{"formula": "SnCoY", "sg": "#62", "xc": "r2SCAN", "J_s [T]": 0.00, "Fermi-level spin polarization magnitude [%]": 0.00, "energy of the lowest non-ferromagnetic order relative to the ferromagnetic state [meV per magnetic atom]": -55}
{"formula": "Ca2Na4H", "sg": "#164", "xc": "r2SCAN+rVV10", "J_s [T]": 0.00}